Computed values

crystal  symmetry  theory  E_f [eV atom⁻¹]
TlLuOS  R-3m  r²SCAN+rVV10  -2.31